bismuth disulfide (BiS2) (P-3m1, no. 164); PET-OMat-S (machine-learned potential) (remark: doubtful: it includes the strain energy of another functional's geometry); ΔE relative to C2/m: 252.2 meV/atom
cubic perovskite caesium magnesium fluoride, +3% strain applied along the [111] axis; PBE; average electron effective mass: 0.44 m₀